DFT results

compound & symmetry & system & functional & remark & result \\
\hline
diamond cubic Si & Fd-3m & interstitial Re, charge 0, spin 1/2, about D2 symmetry & PBEsol on HSE06 geometries & not a gapped ground state in this method; sensitive to the k-mesh & net spin on all the Re atoms 0.17 electrons; net spin on all the Si atoms 0.83 electrons \\
the reaction AlClI2* → AlI2* + Cl* on Al/Rh-terminated RhAl(110) & - & - & harmonic transition-state theory on optB88-vdW//rev-vdW-DF2 & the same calculation in rev-vdW-DF2 missed its lab check on barriers; the saddle has no imaginary mode on a rigid slab & log10 of the reaction probability per collision from the gas (300 °C) 0.0 \\
amorphous Al2O3 on amorphous In3GaZn2O8 & - & O atom (bonded to 1 Ga at 1.86 Å, 1 Zn at 1.98 Å and 1 In at 2.12 Å; 1.1 Å into the amorphous In3GaZn2O8 from the interface) in a stack & HSE06 ΔSCF & atoms' shifts narrowly missed their lab check; one small model of the interface & core-level O 1s binding-energy shift (relative to the mean line inside the amorphous In3GaZn2O8) 0.10 eV \\
clean GaN(10-10) surface with one substitutional scandium atom at the nearest like top-layer site not directly bonded to the reacting site & - & reaction NH3(g) → NH2* + H* (dissociative adsorption; NH2 goes to the Ga atom and H to the N atom) at two bonded surface atoms (bare Ga and bare N), lateral cell area of 1.32 nm² & ωB97M-V//r²SCAN+rVV10 & r2SCAN+rVV10 missed its lab check on barriers & transition-state energy (relative to the separated reactants) -0.56 eV; reverse barrier 2.38 eV \\
surface reaction SiBrCl(ads) → SiBr(ads) + Cl(ads) on C49-TiSi$_2$(021) with Si termination (lattice parameters a < c < b) & - & - & RPBE//rev-vdW-DF2 & - & activation barrier from the adsorbed reactant 0.65 eV \\
a-InGaO (In:Ga = 1:5) & - & Ga atom (bonded to 4 O at 1.84 to 1.88 Å) (the lower in coupling of 2 such), pristine, quenched model 1 & LAK on r²SCAN geometries & such values missed their lab check; a learned potential made the glass & quadrupole coupling C_Q of ⁷¹Ga 13.1 MHz \\
the aqueous cleavage of the Hf-N bond of Hf(OH)3-NHHf(OH)3 (a cluster model of the oxidised surface of a nitride of Hf) by H3PO4 & - & 3 further explicit waters, etchant at 1 mol/L, an alternative to the lowest path found, a path on which the metal first binds the new group & LC-ωPBE-D3(BJ)/SMD//B3LYP-D4 & this method missed its lab check; rough, as a constrained structure stands in for a saddle; the metal has fewer neighbors than in many solids, so may react far more easily than its film; the metal may hold too few waters; ωB97M-V's barriers on metals are below measured ones; forms with a further bridge, which can be much lower, were left out & Gibbs energy barrier at 25 °C (largest rise from the reactants or any minimum reached first) 70.6 kJ/mol \\
aqueous cleavage of the Sn-O bond of Sn(CH3)(OH)2-OSn(OH)2CH3 (a cluster model of a tin-oxo resist) by acid hydrolysis with H3O⁺ & - & 3 additional explicit water molecules, 1 M etchant, hydrolysis & ωB97M-V/SMD//B3LYP-D4 & this method missed its lab check; rough, as its top isn't a saddle; the metal has fewer neighbors than in many solids, so may react far more easily than its film; the metal may hold too few waters; ωB97M-V's barriers on metals are below measured ones; forms with a further bridge, which can be much lower, were left out & gas-phase electronic part of the Gibbs energy barrier at 25 °C 66.6 kJ/mol; continuum solvation part of the Gibbs energy barrier at 25 °C -50.5 kJ/mol; zero-point part of the Gibbs energy barrier at 25 °C -2.5 kJ/mol; thermal enthalpy part of the Gibbs energy barrier at 25 °C -1.2 kJ/mol; entropic (-TΔS) part of the Gibbs energy barrier at 25 °C 0.1 kJ/mol \\
Al$_3$Sc & No. 221 & Ag on the Al site & PBEsol + defect scattering theory & not checked against measurements & residual resistivity in the dilute limit 5.68 μΩ cm per at.% \\
bixbyite In$_2$O$_3$ & - & Y on the In site, charge +1, spin 1/2, on the In site with 6 O at a mean 2.19 Å, about C2 symmetry, nucleus: In with 6 O at 2.12 to 2.26 Å, 2.26 Å from the atom with the most spin, mean of 2 alike & DD-PBE0 on HSE06 geometries & - & quadrupole coupling eQVzz/h of ¹¹⁵In 167 MHz; net spin on the atom (in its Voronoi cell) -0.004 electrons \\
substitutional fluorine impurity (F_O) in amorphous InGaZnO$_4$ & - & Fermi energy at the conduction band edge, ½F$_2$ and ½O$_2$ reference states, O site formerly bound to Ga (1.82 Å), Zn (2.01 Å), In (2.11 Å) & r²SCAN & a learned potential made the glass; not checked against measurements; one site in one model & formation energy (charge +1) -0.73 eV \\
polar o-Hf$_{0.5}$Zr$_{0.5}$O$_2$ with 6.25% of the cations replaced by Ga and 1.56% of the O sites left vacant as compensation & - & ε = +2% (biaxial), (001) film, Hf$_{15}$Zr$_{15}$Ga$_2$O$_{63}$ SQS supercell, uniform P reversal, oxygen moving across the cation planes via a Pbcm structure & HSE06 on r²SCAN+rVV10 geometries & - & calculated band gap (at the transition state) 4.7 eV \\